Calculated properties

The (001) surface of GaAl2As3 [Immm] (22.4 Å film) was studied in DFT-r2SCAN, where its workfunction equals 4.79 eV.
The (010) surface of PtNiGeSi [P21/m] (3.6 Å film) was studied in DFT-PBEsol, where its workfunction equals 4.57 eV.